First-principles data

AlPt$_{2}$Sr$_{2}$ (Immm) was studied in DFT (r2SCAN), where its free-carrier plasma frequency equals 3.90 eV, its rms Fermi velocity ⟨v_F²⟩^(1/2) equals 6.03 ×10⁵ m/s, its product of electrical resistivity ρ and carrier mean free path λ equals 22.0 ×10⁻¹⁶ Ω m², its lowest Drude plasma frequency equals 2.06 eV, its maximum plasma energy ħω_p equals 5.52 eV and its figure of merit ρλ along the optimal transport axis equals 12.3 ×10⁻¹⁶ Ω m².

Within DFT (r2SCAN), AuNb$_{5}$Rh$_{6}$ (Immm) is found to have a free-carrier plasma frequency of 3.24 eV, an rms Fermi velocity ⟨v_F²⟩^(1/2) of 3.05 ×10⁵ m/s, a product of electrical resistivity ρ and carrier mean free path λ of 16.2 ×10⁻¹⁶ Ω m², a lowest Drude plasma frequency of 2.59 eV, a maximum plasma energy ħω_p of 3.90 eV and a figure of merit ρλ along the optimal transport axis of 11.9 ×10⁻¹⁶ Ω m².

NbReSi (P$\bar{6}$2m) was studied in DFT (r2SCAN), where its free-carrier plasma frequency equals 2.80 eV, its rms Fermi velocity ⟨v_F²⟩^(1/2) equals 2.52 ×10⁵ m/s, its product of electrical resistivity ρ and carrier mean free path λ equals 18.5 ×10⁻¹⁶ Ω m², its lowest Drude plasma frequency equals 2.13 eV, its maximum plasma energy ħω_p equals 3.79 eV and its figure of merit ρλ along the optimal transport axis equals 11.3 ×10⁻¹⁶ Ω m².

Within DFT (r2SCAN), Cu$_{4}$GaLa (Cmmm) is found to have a free-carrier plasma frequency of 4.98 eV, an rms Fermi velocity ⟨v_F²⟩^(1/2) of 5.56 ×10⁵ m/s, a product of electrical resistivity ρ and carrier mean free path λ of 11.8 ×10⁻¹⁶ Ω m², a lowest Drude plasma frequency of 4.24 eV, a maximum plasma energy ħω_p of 5.48 eV and a figure of merit ρλ along the optimal transport axis of 10.1 ×10⁻¹⁶ Ω m².